According to r2SCAN+U, BaSrMn2O6 (P6_3/mmc) (at 600 K) has a Λ_median of heat-carrying phonons of 3.4 nm, a median group velocity of heat-carrying phonons of 2.9 km/s and a median τ of heat-carrying phonons of 1.4 ps.

At the DFT (r2SCAN) level, YNiIn2 (Cmcm) shows a ħω_max of 25 meV.

At the DFT (r2SCAN) level, Sm3BeCrS7 (P6_3) (at 300 K) shows a lattice thermal conductivity κ_L in the a direction of 1.8 W/m-K, a κ_L,b of 1.8 W/m-K and a lattice thermal conductivity along [001] of 3.9 W/m-K.

According to DFT (r2SCAN), Ba2BiInO6 (Fm-3m) (remark: has imaginary modes; may be too low, without LO-TO splitting) has a highest phonon frequency ω_max of 705 1/cm.